Simulation summary

Q: What does GGA-PBE give for YPdGa in Pnma?
A: The magnetic moment is 0.00 μB/atom.

Task: estimate the HSE result for BaCd₂P₂ in P3̄m1.
Answer: magnetic moment 0.00 μB/atom

Q: What does r2SCAN+rVV10 give for YAuO₂ in P6₃/mmc?
A: The magnetic moment is 0.00 μB/atom.

Task: estimate the r²SCAN result for CsAs₂F₇ in C2.
Answer: magnetic moment 0.00 μB/atom

Q: What does r2SCAN+rVV10 give for RbKAsP₂ in Fmmm?
A: The magnetic moment is 0.00 μB/atom.

Q: What does r2SCAN+rVV10 give for Zr₂HS₃Br₃ in Cm?
A: The magnetic moment is 0.00 μB/atom.

Task: estimate the GGA-PBE result for Ca2Zr2S5 in P-3m1.
Answer: magnetic moment 0.00 μB/atom

Q: What does r2SCAN+rVV10 give for MnI2 in I-42d?
A: The magnetic moment is 0.00 μB/atom.

Task: estimate the r2SCAN+rVV10 result for LiPH₂ in Imm2.
Answer: magnetic moment 0.00 μB/atom

Task: estimate the r²SCAN result for Na2BiCuCl6 in R3.
Answer: magnetic moment 0.00 μB/atom

Q: What does HSE give for ZnTeO4 in P2/c?
A: The magnetic moment is 0.00 μB/atom.

Q: What does r2SCAN+rVV10 give for germanium oxide in P3̄m1?
A: The magnetic moment is 0.00 μB/atom.

Q: What does r²SCAN give for Li₄Se in I4₁/amd?
A: The magnetic moment is 0.00 μB/atom.

Q: What does r2SCAN+rVV10 give for dicalcium stannide in Pnma?
A: The magnetic moment is 0.00 μB/atom.

Task: estimate the r2SCAN+rVV10 result for Sn₆TaOF₁₅ in Cc.
Answer: magnetic moment 0.00 μB/atom

Task: estimate the r2SCAN+rVV10 result for GaNH2 in P-3m1.
Answer: magnetic moment 0.00 μB/atom

Task: estimate the r²SCAN result for Nb9O21(PO4) in C2.
Answer: magnetic moment 0.00 μB/atom

Task: estimate the r²SCAN result for CuMn2InS4 in Pm.
Answer: magnetic moment 0.00 μB/atom

Task: estimate the HSE result for dihydrogen dioxide in P4₁2₁2.
Answer: magnetic moment 0.00 μB/atom

Task: estimate the r²SCAN result for Ni2PdZn2 in I4/mmm.
Answer: magnetic moment 0.00 μB/atom

Q: What does r2SCAN+rVV10 give for kalsilite KAlSiO₄ in P31c?
A: The magnetic moment is 0.00 μB/atom.

Q: What does r²SCAN give for Mg(IO3)2 in P21?
A: The magnetic moment is 0.00 μB/atom.

Q: What does r²SCAN give for LaNi5Sb3 in Pmm2?
A: The magnetic moment is 0.00 μB/atom.

Task: estimate the r2SCAN+rVV10 result for LiTcSn4 in I4/mcm.
Answer: magnetic moment 0.00 μB/atom

Q: What does r²SCAN give for Cu2As in P4/nmm?
A: The magnetic moment is 0.00 μB/atom.

Task: estimate the GGA-PBEsol result for LaTcSi in P4/nmm.
Answer: magnetic moment 0.00 μB/atom

Q: What does r2SCAN+rVV10 give for dimagnesium silicide in Fm3̄m?
A: The magnetic moment is 0.00 μB/atom.

Task: estimate the r²SCAN result for NaTaWB₆ in P6̄m2.
Answer: magnetic moment 0.00 μB/atom

Q: What does r2SCAN+rVV10 give for LuCuCd₂Se₄ in P3m1?
A: The magnetic moment is 0.00 μB/atom.

Q: What does r²SCAN give for LS2 in Pbcn?
A: The magnetic moment is 0.00 μB/atom.

Q: What does r²SCAN give for Sb₂O₂ICl in C2/m?
A: The magnetic moment is 0.00 μB/atom.

Q: What does r²SCAN give for Na₂SnI₄ in C2/m?
A: The magnetic moment is 0.00 μB/atom.